Calculations on CdSr2O2I2 (P2_1/c) with r2SCAN+rVV10 yield an unsigned quadrupole coupling constant (QCC) of I of 156 MHz and a highest nuclear quadrupole resonance frequency of iodine of 42.7 MHz.
Calculations on Rh2CoRb2S4 (Fmmm) with r2SCAN yield an E_above_hull of 0.0 meV per atom, a cohesive energy of 4.06 eV atom⁻¹ and a density ρ of 4.44 g/cm^3.